DFT results

r2SCAN+rVV10 gives the reaction Ge2H6(g) → GeH3* + GeH3* (dissociative adsorption; the two halves go to facing atoms of two dimer rows) at whichever two nearby dimer atoms give the lowest path (bare Si and bare Si) on clean Si(001)-2×1 at an in-plane strain of −1.5% (2.29 nm² supercell) a zero-point correction to Ea from the adsorbed state of 0.00 eV, a zero-point vibrational energy (ZPVE) correction to the TS energy, relative to the separated reactants of 0.01 eV and a zero-point energy correction to the adsorption energy before reaction of 0.01 eV.
harmonic transition-state theory on optB88-vdW//rev-vdW-DF2 gives the cleavage of CCHCHC* into CHCHC* and a carbon adatom on the Si/Ti-terminated (131) facet of C54-phase TiSi2 (axis convention a < b < c) (remark: the same calculation in rev-vdW-DF2 missed its lab check on barriers; the surface itself rearranges; the saddle has no imaginary mode on a rigid slab; the barrier may be too low, as DFT didn't follow the whole path) a lg(k_rev/s⁻¹) at 300 °C, site-normalised, unit coverages of 2.8.
DFT-r2SCAN predicts that trivalent Si center back-bonded to two N atoms and one O atom near the Si(001)/Si4O5N2 interface (4.1 Å into the amorphous Si4O5N2 from interface 1, total charge 0, reaction: Si-H + H2O → Si-OH + H2) (remark: one path at one site in one model; an end point may not be fully relaxed; more than one step, with one saddle converged; not checked against measurements) has an activation barrier in the forward direction of 0.03 eV and an ETS − EFS of 1.96 eV.
DFT-r2SCAN gives a Ga atom (bonded to 5 O; 3.51 Å from the defect) at an O vacancy holding one H (charge -1; as H on metal; the missing O was bonded to 1 In and 3 Ga; nearest metals Ga at 1.5 Å, Ga at 2.1 Å, Ga at 2.1 Å, In at 2.3 Å and In at 3.5 Å) in amorphous InGaO_x (In/Ga = 1/5) (remark: such values missed their lab check; a learned potential made the glass; metals trap two of the electrons, and in HSE06 such forms are almost never as stable as charge +1) a ⁷¹Ga quadrupole coupling C_Q (eQV_zz/h) of -24.4 MHz and an electric field gradient asymmetry parameter of 0.20.
HSE06 ΔSCF on r2SCAN+rVV10 geometries gives an Al atom (in CH3AlCl; bonded to C and Cl, and to 2 Ge of the surface) of reacted AlMe2Cl (split into CH3AlCl (on Ge) and CH3 (on Ge)) on p(2×2) asymmetric-dimer reconstruction of clean Ge(100) (coverage 0.78 × 10¹⁴ cm⁻²) (remark: its lab check passed, but had no case like this; its calibration, in a metal, may not carry over; other products may be lower) a binding energy Eb of the aluminum 2p3/2 level with respect to the vacuum level of the surface without adsorbates (calibrated to one measured line) of 77.71 eV.
rev-vdW-DF2 gives an ordered monolayer of the aminosilane C16H21NSi (O-H* + R-SiMe2(NMe2) → O-SiMe2R* + HNMe2, R = biphenyl-4-yl) on α-Al2O3(0001) (hydroxylated, 15.3 μ-OH/nm²) (2-molecule cell, 2.56 molecules/nm²) (remark: this kind of calculation missed its lab check; such changes were mostly too negative) a vacuum level shift ΔE_vac on coating, excluding band bending of 0.35 eV.
B2GP-PLYP-D3(BJ)//ωB97X-D3(BJ) gives gaseous AlMe2(CH2tBu) (name: dimethyl(neopentyl)aluminium) (remark: not checked against measurements; the ion is at best metastable) an electron affinity E(optimized neutral) − E(optimized anion) of -0.04 eV and a vertical detachment energy of the anion of 0.73 eV.
ωB97M(2)//PBE0-D3(BJ) predicts that the gas-phase reaction NHNH → H2 + N2 (remark: not checked against measurements) has a ΔHr(T = 298 K) of -203.5 kJ/mol.